Simulation summary

Ti4AuC2As in P-6m2, Li substituting for Au, 1 in 4
functional: vdW-DF-cx
remark: doubtful: it includes the strain energy of another functional's geometry
substitution energy: 1.12 eV